First-principles data

At the LAK ΔSCF on r²SCAN geometries level, a Zn atom (neighbours O at 1.90, 1.98, 1.99 and 2.20 Å; nearest metal Zn at 3.06 Å; 2.6 Å from the defect) at interstitial H (charge +1; as a hydroxyl; nearest metals Zn at 2.6 Å, In at 2.6 Å, In at 2.7 Å, Zn at 2.9 Å and Zn at 3.1 Å) in InGaZnO₄ in a low-density amorphous state at 5.24 g/cm³ (remark: not checked against measurements; a learned potential made the glass; without the cell's charged background, about 0.2 eV higher per unit of positive charge) shows a Zn 2p core-level shift (CLS) from the mean Zn binding energy in the pristine film of 0.37 eV.